Calculated properties

Within LDA, polar Pca2₁ ZrO<sub>2</sub> with cation-site Al and anion-site F fractions of 3.12% and 1.56% respectively (stress-free, one quasi-random Zr31AlO63F cell, single domain, axis 1 the long one and 3 along the polarization as counted from fluorite) (remark: not checked against measurements) is found to have an elastic modulus C11 of 382 GPa, an elastic modulus C22 of 387 GPa, an elastic modulus C33 of 374 GPa, an elastic modulus C23 of 132 GPa, an elastic modulus C13 of 121 GPa and an elastic modulus C12 of 155 GPa.

Within r²SCAN+rVV10, a Cl atom (in Cl3MoO; bonded to Mo) of reacted MoOCl4 (split into Cl3MoO (on Mo and O) and Cl (on Mo)) on O(2×1)/Mo(110) with threefold-hollow adsorption at θ_O = 0.5 (coverage 0.89 per nm²) (remark: other products may be lower) is found to have an interatomic distance between bonded Cl and Mo atoms of 2.30 angstrom and a height relative to the topmost heavy atom of the surface before adsorption of 3.1 angstrom.